When a Sb(P) center (site 2 of 2) in HgP2 in No. 8 (1/24 substitution) is calculated with r2SCAN+D3(BJ), the a is 5.693 angstrom, the unit cell dimension b is 3.289 angstrom, the unit-cell edge length c is 7.642 angstrom, the average of the 3 shortest interatomic distances from the doping site is 2.562 angstrom and the ΔV_atom/V_atom is 2.042 %.
We ran SOGGA on a V(Nb)^0 center (site 1 of 2) in HfNb2TiO8 in No. 6 (supercell size: 24 atoms, reference: pure elements) (remark: doubtful: it includes the strain energy of another functional's geometry) and found that its formation enthalpy is 6.37 eV.
When the (0001) face of InSnBr3 in No. 148 (14.2 Å thick film) is calculated with WC, the E_vac − E_VBM is 4.96 eV.
When Rb2InBiBr5Cl in No. 1 is calculated with DFT-r2SCAN, the V/N is 39.1 Å3/atom.
When TaMo6 in No. 139 is calculated with DFT-r2SCAN, the heat of formation is -0.08 eV per atom.
When a Hf(i)^0 center in Hf5Sb3 in No. 69 (supercell size: 32 atoms) is calculated with DFT-r2SCAN, the near-Fermi-level density of states (DOS, window half-width ≈ 0.4 eV) is 0.520 states/eV per atom.
When Bi5SbTe2S7 in No. 8 is calculated with MACE-MPA-0+D3(BJ) (machine-learned potential), the G_H is 15.68 GPa, the Young's modulus (Voigt–Reuss–Hill average) is 40.51 GPa, the highest zone-center phonon frequency of the computed cell is 263.9 cm-1, the alloy formation enthalpy from the Cm parent compounds Bi5SbTe9 and Bi5SbS9 is -1.718 meV/atom and the Poisson's ratio from the Hill-averaged bulk and shear moduli is 0.292.
When Ca6SnSiO2 in P4/mmm is calculated with DFT-HSE06, the lowest photon energy hν with α ≥ 10 μm⁻¹ is 0.665 eV, the R(589 nm) is 33.05 %, the real part of the complex refractive index at 589 nm is 2.958, the absorption index k at 589 nm is 1.417, the real part of the complex refractive index at 193 nm is 1.142 and the absorption index k at 193 nm is 1.505.
We ran DFT-r2SCAN on a Zn(Co) center in CsCl-type cobalt monosilicide (1/16 substitution) and found that its ΔE_sub is 3.48 eV.
We ran DFT (LDA) on the (100) face of K2CdCl4 in No. 12 (5.7 Å thick film) and found that its conduction band minimum below the vacuum level is 2.56 eV.
We ran HISS on Pb6Se5Te in No. 12 and found that its calculated band gap E_g is 0.96 eV.
We ran HISS on the (100) face of Ti2Pd2In in No. 127 (3.7 Å thick film) and found that its calculated band gap E_g is 0.00 eV.
We ran DFT-r2SCAN on a V(Pt)^0 center in Pt3Pd3GeSi2 in No. 143 (supercell size: 27 atoms, reference: pure elements) and found that its formation enthalpy is 1.41 eV.
We ran DFT-HSE06 on YPtGa4 in No. 63 and found that its near-Fermi-level density of states (DOS, window half-width ≈ 0.4 eV) is 0.225 states/eV per atom.
We ran DFT-HSE06 on a V(O)^0 center (site 2 of 5) in Lu2GeSiO7 in No. 8 (supercell size: 33 atoms, reference: pure elements) and found that its formation enthalpy is 6.18 eV.
When the (10-10) surface of ScIrSn in P-62m (19.5 Å film) is calculated with DFT-r2SCAN, the work function φ is 4.10 eV.